DFT results

| formula | space group | functional | permittivity at 633 nm (ε1) | permittivity at 633 nm (ε2) |
|---|---|---|---|---|
| La₈Rh₃IrAu₄ | #166 | r2SCAN meta-GGA | -8.5 | 20 |
| La₂NiZn₇ | #115 | r2SCAN meta-GGA | -7.1 | 15 |
| BaNi₃Ge₂ | #12 | r2SCAN meta-GGA | -3.4 | 11 |
| La2GaAl2Si | P-6m2 | r2SCAN meta-GGA | 3.0 | 18 |
| MgCuGa | #74 | r2SCAN meta-GGA | -22 | 25 |
| Sc₆TeSe₅ | #12 | r2SCAN meta-GGA | -3.8 | 4.0 |
| Co₄PdPt₄ | #139 | r2SCAN meta-GGA | -18 | 26 |
| MoIrPt | Imm2 | r2SCAN meta-GGA | 2.5 | 47 |
| Mg2Rh | Cmcm | r2SCAN meta-GGA | -8.0 | 17 |
| ScAuGa₂ | #123 | r2SCAN meta-GGA | -3.2 | 22 |
| Y3Al4 | Cmcm | r2SCAN meta-GGA | -0.23 | 15 |
| Fr₂AgBr₄ | #139 | r²SCAN+rVV10 | 2.4 | 1.5 |
| Sc₂Pt₂In | #71 | r2SCAN meta-GGA | 2.9 | 15 |
| Nb₂Co₂Pd | #127 | r2SCAN meta-GGA | 9.6 | 28 |
| Mo3N2 | R-3m | r2SCAN meta-GGA | 6.1 | 17 |
| Hf₄CO | #109 | r2SCAN meta-GGA | 2.8 | 14 |